Computed values

Task: estimate the rev-vdW-DF2//r2SCAN+rVV10 result for the reaction O-[C3H9Si]* + InCp → O-In* + [C3H9Si]C5H5 (InCp = (cyclopentadienyl)indium) at a full inhibitor layer of (dimethylamino)trimethylsilane (bound by SiMe3(NMe2) + H* → SiC3H9* + C2H7N; 2.5 per nm²) on amorphous HfO2 with 6.7 OH per nm² (1.19 nm² cell) (remark: not checked against measurements; one patch of a glass that a learned potential made).
Answer: reaction energy from the separated reactants to the adsorbed products 0.45 eV and overall reaction energy, separated reactants to separated products 0.66 eV

Q: What does transition-state theory on optB88-vdW//r2SCAN+rVV10 give for the reaction Hf(NMe2)4 → C8H23HfN4* + H* (by C-H scission; Hf(NMe2)4 = tetrakis(dimethylamido)hafnium) at a full inhibitor layer of (dimethylamino)dimethyl(3,3,3-trifluoropropyl)silane (bound by SiMe2(C2H4CF3)(NMe2) → SiC6H13NF3* + CH3*; 1.3 per nm²) on bare W(110) (1.48 nm² cell, gas at 10 Pa) (remark: not checked against measurements; an unconfirmed saddle; the inhibitors move aside, over an unknown barrier; with estimated vibrations)?
A: The Arrhenius activation energy for reaction from the adsorbed state (250 °C) is 0.49 eV, the log10 of the surface reaction rate constant relative to the adsorbed state, k in s⁻¹, T = 250 °C is 3.8, the log10(k_rev/s⁻¹) at 250 °C is 10.2 and the log10 of the reaction probability at 250 °C is -3.0.

Q: What does transition-state theory on rev-vdW-DF2//r2SCAN+rVV10 give for the reaction [C6H5S]* + MoCl5 → Cl* + [C6H5S]MoCl4* at a full inhibitor layer of benzenethiol (bound by PhSH → C6H5S* + ½ H2; 2.8 per nm²) on bare TiN(100) (1.78 nm² cell, gas at 10 Pa) (remark: not checked against measurements; from a constrained structure, not a true saddle; in the adsorbed product the ligand only bridges to the surface; no saddle was found; the product can fall back, so it assumes a further step that takes 1 s; with estimated vibrations)?
A: The log10 of net reaction events per site per second at 250 °C, disregarding competing reactions is -1.5, the log10 of net reaction events per site per second at 400 °C, disregarding competing reactions is -1.1 and the log10 of net reaction events per site per second at 550 °C, disregarding competing reactions is -1.6.

Q: What does optB88-vdW//r2SCAN+rVV10 give for the reaction O-[C3H9Si]* + AlH3(NMe3) → O-AlH2(NMe3)* + [C3H9Si]H (AlH3(NMe3) = trihydrido(trimethylamine)aluminium) at a full inhibitor layer of (dimethylamino)trimethylsilane (bound by SiMe3(NMe2) + H* → SiC3H9* + C2H7N; 0.7 per nm²) on methylated amorphous SiO2 with 2.8 Si-CH3/nm² and 1.4 OH/nm² (model of SiOCH) (1.45 nm² cell) (remark: not checked against measurements; an unconfirmed saddle; one patch of a glass that a learned potential made; the slab may have a lower form)?
A: The ΔETS (vs. separated reactants) is 0.13 eV and the reaction barrier from the adsorbed state is 0.83 eV.